Simulation summary

Calculations on cubic CoIr7 (space group Fm-3m) with HISS yield a calculated bandgap of 0.00 eV.
Calculations on triclinic TaRh2 (space group P-1) with rev-vdW-DF2 yield a calculated bandgap of 0.00 eV.